one Se atom on free-standing monolayer h-BN with a Stone-Wales defect, the relaxed defect's two sides differ, and one is called the upper, where it lands from below
functional: HSE06-D3(BJ) on r2SCAN+rVV10 geometries
remark: bonds of the sheet break open; the atom heals the defect
calculated Γ-point band gap (72-atom sheet supercell): 3.95 eV